First-principles data

AgMg2GaTe4 (space group No. 121) by r²SCAN -> formation energy -0.7 eV per atom
1T-Nb2CS2 by r2SCAN+rVV10 -> formation energy -1.1 eV per atom